An inhibitor layer of aniline (bound by aniline → C6H6N* + ½ H2) on bare Rh(111) (0.99 nm² cell, 1.0 molecules per nm²) was studied in r2SCAN+rVV10, where its mean d(N-Rh) of the bonds to the surface equals 2.06 angstrom, its mean d(C-Rh) of the bonds to the surface equals 2.18 angstrom, its mean Bader charge of the largest adsorbed fragment of a molecule equals -0.42 e and its inhibitor-induced change in the dipole moment of the cell, relative to the uninhibited surface, positive if its positive end points away from the surface equals 0.47 e Å.